DFT results

Task: estimate the DFT (r2SCAN) result for VKOF3 [C2/m, No. 12].
Answer: largest on-site spin moment 1.070 μB